a crystalline RuTi/HfSiO4 gate stack was studied in r2SCAN (remark: a learned potential made the glass), where its work function of the metal surface exposed by separating the interface equals 3.823 eV and its unrelaxed W_sep equals 3.652 J m⁻².
a crystalline Ti3YC4/ZrO2 gate stack was studied in r2SCAN (remark: a learned potential made the glass), where its work function of the metal surface exposed by separating the interface equals 4.122 eV and its unrelaxed W_sep equals 4.514 J m⁻².
Within r2SCAN, Co3W on amorphous HfO2 (remark: a learned potential made the glass) is found to have a work function of the metal surface exposed by separating the interface of 4.338 eV and an unrelaxed W_sep of 2.355 J m⁻².
Within r2SCAN, a crystalline Ru/Al2O3 gate stack, with 2 O/nm² at the interface (remark: a learned potential made the glass) is found to have a work function of the metal surface exposed by separating the interface of 5.288 eV and an unrelaxed W_sep of 1.323 J m⁻².
Within r2SCAN, a crystalline Zr3TiN4/HfO2 gate stack, with 2 O/nm² at the interface (remark: a learned potential made the glass) is found to have a work function of the metal surface exposed by separating the interface of 4.711 eV and an unrelaxed W_sep of 3.758 J m⁻².
Within r2SCAN, a largely disordered LaW/Al2O3 gate stack, with 4.5 O/nm² at the interface (remark: a learned potential made the glass) is found to have a work function of the metal surface exposed by separating the interface of 2.607 eV.
a Hf3Mg/ZrO2 gate stack was studied in r2SCAN (remark: a learned potential made the glass), where its work function of the metal surface exposed by separating the interface equals 3.520 eV and its unrelaxed W_sep equals 3.711 J m⁻².
Within r2SCAN, crystalline HfZr on amorphous Al2O3 with 4.5 O/nm² between them (remark: a learned potential made the glass) is found to have a work function of the metal surface exposed by separating the interface of 3.914 eV and an unrelaxed W_sep of 2.619 J m⁻².
Within r2SCAN, a crystalline V3W/ZrO2 gate stack, with 7 O/nm² at the interface (remark: a learned potential made the glass) is found to have a work function of the metal surface exposed by separating the interface of 5.112 eV and an unrelaxed W_sep of 2.615 J m⁻².
a crystalline Ta3TiN4/ZrO2 gate stack was studied in r2SCAN (remark: a learned potential made the glass), where its work function of the metal surface exposed by separating the interface equals 4.664 eV and its unrelaxed W_sep equals 1.287 J m⁻².
crystalline Nb3Os on amorphous Al2O3 was studied in r2SCAN (remark: a learned potential made the glass), where its work function of the metal surface exposed by separating the interface equals 4.458 eV and its unrelaxed W_sep equals 2.993 J m⁻².
a NbSb/Al2O3 gate stack was studied in r2SCAN (remark: a learned potential made the glass), where its work function of the metal surface exposed by separating the interface equals 4.512 eV and its unrelaxed W_sep equals 0.354 J m⁻².
Within r2SCAN, a crystalline Mo3NbC4/ZrO2 gate stack, with 4.5 O/nm² at the interface (remark: a learned potential made the glass) is found to have a work function of the metal surface exposed by separating the interface of 5.486 eV.
Within r2SCAN, a largely disordered Tc3Pb/Al2O3 gate stack, with 4.5 O/nm² at the interface (remark: a learned potential made the glass) is found to have a work function of the metal surface exposed by separating the interface of 4.488 eV.
Within r2SCAN, a crystalline Al3Re/HfO2 gate stack, with 4.5 O/nm² at the interface (remark: a learned potential made the glass) is found to have a work function of the metal surface exposed by separating the interface of 4.292 eV and an unrelaxed W_sep of 2.987 J m⁻².
crystalline Mo3NbN4 on amorphous Al2O3 with 7 O/nm² between them was studied in r2SCAN (remark: a learned potential made the glass), where its work function of the metal surface exposed by separating the interface equals 4.860 eV.